First-principles data

Crystal	Space group	System	Theory	Remark	Surface formation energy [J/m2]
YbCu2Si2	I4/mmm	(100) surface, 7.8 Å film	HISS	doubtful: it includes the strain energy of another functional's geometry	1.43